When the reaction RuO4 → RuO3* + O* at a full inhibitor layer of (dimethylamino)dimethyl(octyl)silane (bound by SiMe2(nOct)(NMe2) → SiC12H28N* + ½ H2; 1.9 per nm²), less one molecule per cell, on pristine Ru(0001) (1.57 nm² surface unit cell) is calculated with r2SCAN+rVV10 (remark: the reference layer relaxed to a lower form), the shorter of the two Ru-O distances involved in the reaction at the transition state is 2.32 angstrom and the TS Ru···O distance, longer reacting contact is 3.02 angstrom.